Calculated properties

| crystal | case | theory | remark | lowest-energy charge state with the Fermi level at the Si0.25Ge0.75 valence band edge [e] | stable charge state at the CBM of Si0.25Ge0.75 [e] |
|---|---|---|---|---|---|
| a Ge vacancy near the interface of SiO2 on relaxed Si0.25Ge0.75(001) | 4.7 Å into the Si0.25Ge0.75 from interface 2, at a site bonded to 3 Ge + 1 Si | HSE06 | one site in one model; shallow levels aren't counted; includes a wider rearrangement of the stack; a broken-symmetry spin state | 0.00 | -2 |